Computed values

Calculations on a surface Zr atom (bonded to 7 O, and to O of the adsorbate; 1.2 Å below the adsorbate-free surface's top heavy atom) beside intact adsorbed dicobalt hexacarbonyl tert-butylacetylene on (-111)-oriented monoclinic ZrO2 after surface hydroxylation (4.5 × 10¹⁴ OH/cm² in bridging sites) (coverage 0.75 per nm²) with HSE06 ΔSCF on r2SCAN+rVV10 geometries (remark: its lab check passed, but had no case like this; at best metastable, as a reacted form is lower; less sure, as electrons probably drifted into a level that the hole pulls down; less sure for a transition metal in a compound) yield a core-level Zr 3d5/2 binding-energy shift (relative to the substrate's own line) of 0.54 eV.
With r2SCAN ΔSCF on r2SCAN+rVV10 geometries, we obtain for a Zr atom (in C9H17N2Zr; bonded to 2 N and 5 C, and to Ge of the surface) of the adsorbed product of the step Ge-H* + ZrCp(NMe2)3 → Ge-Zr(C5H5)(NMe2)2* + HNMe2 on Ge(100)-(2×1), with one H on each dimer atom (coverage 0.78 per nm²) (remark: not checked against measurements; the product may have lower forms; less sure for a transition metal in a compound) a core-level Zr 3d5/2 binding-energy shift (relative to Zr bonded to 3 N and 5 C in gaseous ZrCp(NMe2)3) of -0.30 eV, an initial-state part of the Zr 3d5/2 shift (relative to Zr bonded to 3 N and 5 C in gaseous ZrCp(NMe2)3) of 1.26 eV and a final-state (screening) part of the Zr 3d5/2 shift (relative to Zr bonded to 3 N and 5 C in gaseous ZrCp(NMe2)3) of -1.56 eV.
With PBEsol ΔSCF on r2SCAN+rVV10 geometries, we obtain for a Zr atom (in C11H24N3Zr; bonded to 3 N and 5 C, and to O of the surface) of reacted ZrCp(NMe2)3 (turned into C11H24N3Zr (with H from the slab, on O)) on OH/NH-terminated β-Si3N4(0001) with 6.0 OH nm⁻² and 6.0 NH nm⁻² (coverage 0.67 per nm²) (remark: not checked against measurements; the surface is metastable, as it has a lower form; other products may be lower; less sure for a transition metal in a compound) a core-level Zr 3d5/2 binding-energy shift (relative to Zr bonded to 3 N and 5 C in gaseous ZrCp(NMe2)3) of 0.58 eV.
Calculations on a Zr atom (bonded to 4 Cl, and to 3 O of the surface) of intact adsorbed ZrCl4 on clean (101)-oriented anatase-type TiO2 surface (coverage 0.86 per nm²) with PBEsol ΔSCF on r2SCAN+rVV10 geometries (remark: not checked against measurements; less sure for a transition metal in a compound) yield a core-level Zr 3d5/2 binding-energy shift (relative to Zr bonded to 4 Cl in gaseous ZrCl4) of -1.74 eV.
Calculations on a Zr atom (in a molecule with no bond to the surface; bonded to 3 N and 5 C) of intact adsorbed ZrCp(NMe2)3 on hydroxylated α-Al2O3(0001) (15.3 bridging OH/nm²) (coverage 0.73 per nm²) with r2SCAN ΔSCF on r2SCAN+rVV10 geometries (remark: not checked against measurements; less sure for a transition metal in a compound) yield a core-level Zr 3d5/2 binding-energy shift (relative to Zr bonded to 3 N and 5 C in gaseous ZrCp(NMe2)3) of -0.86 eV, an initial-state part of the Zr 3d5/2 shift (relative to Zr bonded to 3 N and 5 C in gaseous ZrCp(NMe2)3) of -0.17 eV and a final-state (screening) part of the Zr 3d5/2 shift (relative to Zr bonded to 3 N and 5 C in gaseous ZrCp(NMe2)3) of -0.69 eV.